Q: What does r²SCAN give for Ba2Ir3Al9 in Cmcm?
A: The unscreened plasma energy of free electrons is 3.05 eV, the least unscreened plasma energy over polarisations is 1.21 eV, the lowest plasmon is 13.95 eV, the sunlight absorbed by an opaque piece is 51 %, the daylight through a 10 nm film is 24 % and the width of hyperbolic range is 0.02 eV.